Cu₂InAlO₄ (P2/m, monoclinic) by revTPSS → effective mass of electrons 0.56 m_e
CuGaSSe (Cc, monoclinic), (100) biaxial strain, ε = +1.2% by DFT (r2SCAN) → effective mass of electrons 0.10 m_e
Sc2TaNbO8 (I-4), -3% biaxial strain in the (001) plane, other dimensions held by DFT (r2SCAN) → effective mass of electrons 2.99 m_e
YScInN3 (I4mm) by WC (remark: doubtful) → effective mass of electrons 0.28 m_e
lonsdaleite (C), under 4 GPa by rSCAN → effective mass of electrons 0.37 m_e [experiment: C (diamond, Fd-3m) at ambient pressure: electron mass 0.386 m_e (single crystal, conductivity, time-resolved cyclotron resonance)]
GeBiSb3Te7 (P3m1) by r²SCAN+rVV10 → effective mass of electrons 0.13 m_e
HfGeO₄ (P4̄m2, tetragonal) by DFT (PBE) → effective mass of electrons 0.24 m_e
InGaAlSb₃ (Pmm2, orthorhombic) by DFT (PBEsol) (remark: doubtful: the gap is so narrow that the bands may be inverted) → effective mass of electrons 0.02 m_e
h-BN, (0001) biaxial strain, ε = +2% by BLYP → effective mass of electrons 0.53 m_e
LaOH (Fddd, orthorhombic), under 12 GPa by DFT (PBE) → effective mass of electrons 0.52 m_e
Ge2SiN4 (Cc), -1.5% biaxial strain in the (001) plane by DFT (PBEsol) → effective mass of electrons 0.31 m_e
Sr2NiMoO6 (Fm-3m), at 4.5 GPa by DFT (PBE) (remark: doubtful) → effective mass of electrons 0.59 m_e
GeTiO₃ (P4mm, tetragonal) by DFT (PBEsol) (remark: doubtful) → effective mass of electrons 1.16 m_e
BaSrW₂O₈ (I4̄, tetragonal) by LAK (remark: doubtful) → effective mass of electrons 2.05 m_e
WCrSe₄ (P6̄m2, hexagonal) by DFT-LDA → effective mass of electrons 1.34 m_e
Pb3ZrTi2O9 (Pm), +3.6% biaxial strain in the (001) plane by DFT (PBEsol) (remark: doubtful) → effective mass of electrons 1.06 m_e
Sn₂ZrTiO₆ (Pmm2, orthorhombic) by DFT (r2SCAN) (remark: doubtful) → effective mass of electrons 1.34 m_e
MgIn₂HfO₆ (P3̄m1, trigonal), ε_[112̄0] = +1.5%, uniaxial by optB88-vdW → effective mass of electrons 0.31 m_e
chalcopyrite-type ZnGeP₂ by DFT (r2SCAN) → effective mass of electrons 0.36 m_e
In3GaSe3S, sheet, -0.75% biaxial strain in its plane by DFT (r2SCAN) → effective mass of electrons 0.21 m_e
ordered ZnS₀.₇₅Te₀.₂₅ (Cm, monoclinic), under 8 GPa by PBE+D3(BJ) → effective mass of electrons 0.18 m_e
ordered Mg₀.₃₇₅Cd₀.₆₂₅O (Pm, monoclinic) by DFT (PBEsol) → effective mass of electrons 0.16 m_e
AlPb₂NbO₆ (Pmm2, orthorhombic), with the lattice vectors of ScPb₂NbO₆ by DFT (r2SCAN) (remark: doubtful) → effective mass of electrons 1.40 m_e
MgPbF₄ (Pmn2₁, orthorhombic) by GLLB-SC (remark: doubtful) → effective mass of electrons 1.48 m_e